Simulation summary

According to PBEsol, WFeCo3Cu3 [P-4m2] has a magnetic moment of 0.5 μB per atom.
According to PBE, cubic Mn$_{8}$Hg$_{4}$B [#227] has a magnetic moment of 2.4 μB per atom.
At the PBE level, orthorhombic CuFe$_{2}$Sn$_{2}$ [#51] shows a magnetic moment of 0.8 μB per atom.
According to PBE, trigonal TaCrMo$_{4}$N$_{6}$ [#156] (remark: doubtful) has a magnetic moment of 0.1 μB per atom.
At the WC level, rhombohedral PdNi [#166] (-1.5% uniaxial strain along [11-20], other dimensions held) shows a magnetic moment of 0.5 μB per atom.
According to PBE, cubic Cs$_{2}$MoNaF$_{6}$ [#225] (-1.2% biaxial strain in the (111) plane) has a magnetic moment of 0.3 μB per atom.
At the r2SCAN level, orthorhombic MnS$_{2}$ [#58] (remark: not the ground state) shows a magnetic moment of 0.3 μB per atom.
According to PBE, magnetite (Fe$_{3}$O$_{4}$) (remark: not the ground state) has a magnetic moment of 1.9 μB per atom. Measurements on Fe3O4 (Fd-3m) find a saturation moment per atom of 0.586 μB (approximate).
At the r2SCAN level, monoclinic Zr$_{5}$VN$_{6}$ [#12] shows a magnetic moment of 0.2 μB per atom.
At the WC level, Co3Ag [Imm2] shows a magnetic moment of 1.2 μB per atom.
According to r2SCANh, MgMnSe2 [P-4m2] has a magnetic moment of 0.0 μB per atom.
According to r2SCAN, monoclinic SrCoC$_{2}$O$_{6}$ [#12] has a magnetic moment of 0.0 μB per atom.
According to LDA, orthorhombic Fe$_{2}$CoPd$_{3}$Ni$_{2}$ [#47] (+3% biaxial strain in the (100) plane, other dimensions held) has a magnetic moment of 1.2 μB per atom.
At the LDA level, tetragonal CoNi [#123] (+1.5% biaxial strain in the (001) plane, other dimensions held) shows a magnetic moment of 1.1 μB per atom. As measured, unstrained Co0.5Ni0.5 (alloy, Fm-3m) has a saturation moment per atom of 1.14 μB.
At the PBE+U level, tetragonal Cs$_{2}$SrV$_{4}$O$_{12}$ [#123] shows a magnetic moment of 0.0 μB per atom.
According to LDA, monoclinic VSnS$_{4}$ [#10] (-1.6% uniaxial strain along [001]) has a magnetic moment of 0.1 μB per atom.
According to r2SCAN, orthorhombic HgCrO$_{2}$ [#62] has a magnetic moment of 0.0 μB per atom.
According to PBE+U, Li2WCr3O8 [Cmc21] has a magnetic moment of 0.1 μB per atom.
At the LDA level, tetragonal CuMnSb [#119] shows a magnetic moment of 0.0 μB per atom.
At the PBE level, tetragonal MnFeCo$_{3}$Ni$_{3}$ [#99] shows a magnetic moment of 1.5 μB per atom.
According to r2SCAN, tetragonal Cs$_{2}$BaV$_{4}$O$_{12}$ [#123] has a magnetic moment of 0.0 μB per atom.
At the PBE level, orthorhombic Cr$_{2}$PAs [#31] (+3% uniaxial strain along [010]) (remark: doubtful) shows a magnetic moment of 0.4 μB per atom.
According to r2SCAN, monoclinic Tl$_{2}$Ti$_{3}$VO$_{9}$ [#12] has a magnetic moment of 0.1 μB per atom.
At the optB88-vdW level, a two-dimensional structure of CoBr$_{2}$ (+2.4% uniaxial strain along a shortest lattice vector) shows a magnetic moment of 1.0 μB per atom.